First-principles data

CuAl2-type Cr2B(211) slab, NM calculation / DFT (r2SCAN) / work function 4.91 eV; vs lab value: Cr2B (phase not stated): work function 2.58 eV (298 K)
NiGa(100) slab (P213, No. 198), NM calculation / DFT-PBEsol / work function 4.51 eV
Ba3Mg2In3(021) slab (Cmcm, No. 63) / DFT (r2SCAN) / work function 2.62 eV
Fe3Ni (P4/mmm), (111) surface / DFT (r2SCAN) / work function 4.80 eV
V8WGe(110) slab (I41/a, No. 88) / DFT (r2SCAN) / work function 3.85 eV
Mn2Co4SiAs (P4/mmm), (112) surface / DFT (r2SCAN) / work function 4.53 eV
ZrTiVMn3(10-10) slab (P-3m1, No. 164) / DFT (r2SCAN) / work function 3.91 eV
Nb3Mn3ZnSi2(011) slab (Pnma, No. 62) / DFT (r2SCAN) / work function 4.39 eV
VPd2(210) slab (Pnma, No. 62) / DFT (r2SCAN) / work function 4.49 eV
Cr3TeSe2(312) slab (Cmcm, No. 63) / r²SCAN+rVV10 / work function 4.25 eV
BaMgSb2(401) slab (Pnma, No. 62) / r²SCAN+rVV10 / work function 3.53 eV
Gd2CrNiSi4(103) slab (Pmmn, No. 59) / DFT (r2SCAN) / work function 3.54 eV
MoCo(10-2) slab (P21/m, No. 11) / DFT (r2SCAN) / work function 4.08 eV
MnFe2Ru(221) slab (P4/mmm, No. 123) / DFT (r2SCAN) / work function 4.37 eV
SmGdCrNiSi4(011) slab (Pmmn, No. 59) / DFT (r2SCAN) / work function 3.36 eV
Ti6VO12(111) slab (P1, No. 1) / DFT (r2SCAN) / work function 4.06 eV